Simulation summary

| crystal | system | method | remark | log10 of the lowest-barrier hop's rate per second (charge 0, from H2 to one H on metal and a hydroxyl, at 100 °C) | log10 of the lowest-barrier hop's rate per second (charge 0, from H2 to one H on metal and a hydroxyl, at 250 °C) | log10 of the lowest-barrier hop's rate per second (charge 0, from H2 to one H on metal and a hydroxyl, at 400 °C) |
|---|---|---|---|---|---|---|
| interstitially incorporated H2 molecule in underdense amorphous InGaZnO4 (density 4.75 g cm⁻³) | mean over sites beside voids | DD-PBE0 + transition-state theory with r2SCAN prefactors | a learned potential made the glass; not checked against measurements | 6.5 | 7.9 | 8.6 |